First-principles data

Q: What does r²SCAN give for RhSbO4 (space group P21/c) (at 600 K)?
A: The 100 × F$_{cubic}$/F$_{harmonic}$ at classical thermal displacements is 18, the percent 4-phonon contribution to τ⁻¹ of heat-carrying phonons is 31 and the percentage contribution of tunneling to thermal conductivity is 6.

Task: estimate the r2SCAN+rVV10 result for ordered InTe$_{0.5}$Se$_{0.5}$ (space group P$\bar{6}$m2, #187) (for T = 300 K).
Answer: 100 × F$_{cubic}$/F$_{harmonic}$ at classical thermal displacements 19, percent 4-phonon contribution to τ⁻¹ of heat-carrying phonons 15 and percentage contribution of tunneling to thermal conductivity 1

Q: What does r²SCAN give for AlLiK$_2$H$_6$ (space group R$\bar{3}$m, #166) (for T = 300 K)?
A: The 100 × F$_{cubic}$/F$_{harmonic}$ at classical thermal displacements is 20, the percent 4-phonon contribution to τ⁻¹ of heat-carrying phonons is 8 and the percentage contribution of tunneling to thermal conductivity is 5.

Task: estimate the r2SCAN+rVV10 result for Rb3AsSe4 (space group Pnma) (at 300 K).
Answer: 100 × F$_{cubic}$/F$_{harmonic}$ at classical thermal displacements 23, percent 4-phonon contribution to τ⁻¹ of heat-carrying phonons 13 and percentage contribution of tunneling to thermal conductivity 39

Q: What does r²SCAN give for MoN (space group P63/mmc) (at 600 K)?
A: The 100 × F$_{cubic}$/F$_{harmonic}$ at classical thermal displacements is 20, the percent 4-phonon contribution to τ⁻¹ of heat-carrying phonons is 18 and the percentage contribution of tunneling to thermal conductivity is 3.

Q: What does r²SCAN give for SrGeOS$_2$ (space group P2$_1$2$_1$2$_1$, #19) (for T = 600 K)?
A: The 100 × F$_{cubic}$/F$_{harmonic}$ at classical thermal displacements is 24, the percent 4-phonon contribution to τ⁻¹ of heat-carrying phonons is 16 and the percentage contribution of tunneling to thermal conductivity is 30.

Task: estimate the r2SCAN+U result for strontium nickel molybdate (space group I4/m, #87) (for T = 300 K).
Answer: 100 × F$_{cubic}$/F$_{harmonic}$ at classical thermal displacements 15, percent 4-phonon contribution to τ⁻¹ of heat-carrying phonons 18 and percentage contribution of tunneling to thermal conductivity 16

Task: estimate the r²SCAN result for BaGeTeO$_6$ (space group P$\bar{6}$c2, #188) (for T = 600 K).
Answer: 100 × F$_{cubic}$/F$_{harmonic}$ at classical thermal displacements 18, percent 4-phonon contribution to τ⁻¹ of heat-carrying phonons 8 and percentage contribution of tunneling to thermal conductivity 8